First-principles data

molybdenum iron boride (P4/mbm, tetragonal), neutral point defect Va_B, B-rich chemical potentials by r2SCAN => formation energy of the unrelaxed defect 1.77 eV, change in net magnetic moment 0.2 Bohr magnetons
sodium lanthanum sulfate (P-1, triclinic), neutral point defect Va_O, Wyckoff 2i, x = 0.23, y = 0.98, z = 0.87, oxygen-rich growth by r2SCAN => formation energy of the unrelaxed defect 3.37 eV, change in net magnetic moment 0.0 Bohr magnetons
scheelite-type LiBiF4, neutral point defect Va_F, F-rich chemical potentials by r2SCAN => formation energy of the unrelaxed defect 5.59 eV, change in net magnetic moment 1 Bohr magnetons
ferroelectric lithium tantalate, neutral point defect Va_Li, Li-rich chemical potentials by r2SCAN => formation energy of the unrelaxed defect 5.88 eV, change in net magnetic moment 1 Bohr magnetons
Bi6TeO12 (R-3, rhombohedral), neutral point defect Va_Bi, Bi-rich chemical potentials by r2SCAN => formation energy of the unrelaxed defect 8.05 eV, change in net magnetic moment 1 Bohr magnetons
ZrCo6Ge6 (P6/mmm, hexagonal), neutral point defect Va_Ge, Wyckoff 2e, x = 0, y = 0, z = 0.34, germanium-rich growth conditions by r2SCAN => formation energy of the unrelaxed defect 2.48 eV, change in net magnetic moment 0.3 Bohr magnetons
SrY2Si3O10 (P-1), neutral O vacancy, site 2i at 0.24 0.89 0.49, O-rich by r2SCAN => formation energy of the unrelaxed defect 6.56 eV, change in net magnetic moment 0.0 Bohr magnetons
PbSb2O6-type CaSb2O6 (P-31m), neutral O vacancy, O-rich by r2SCAN => formation energy of the unrelaxed defect 4.41 eV, change in net magnetic moment 0.0 Bohr magnetons